Calculated properties

Formula & System & Theory & Remark & Energy relative to bulk rutile (P42/mnm) [meV per cation] \\
\hline
free-standing rutile (P42/mnm) TiO₂(110) slab with 4 cation layers & in-plane cell optimized, areas taken as A0 (as cut), no surface passivation & LDA on r²SCAN+rVV10 geometries & not checked against measurements; these methods wrongly put other TiO2 phases below rutile & 216.8 \\